Calculated properties

Within PW91, Mg3ZnSe2S2 [P4/mmm] (remark: doubtful: it includes the strain energy of another functional's geometry) is found to have a mixing energy relative to Mg$_{3}$ZnS$_{4}$ and Mg$_{3}$ZnSe$_{4}$ in the Pm-3m structure of 13.49 meV per atom. Within PW91, Mg$_{3}$ZnSe$_{3}$S [P4/mmm] (remark: doubtful: it includes the strain energy of another functional's geometry) is found to have a mixing energy relative to Mg$_{3}$ZnS$_{4}$ and Mg$_{3}$ZnSe$_{4}$ in the Pm-3m structure of 18.36 meV per atom.